First-principles data

Q: What does PBEsol give for HfAuMn (No. 107) (remark: not the ground state)?
A: The average volume per atom is 16.8 Å3/atom.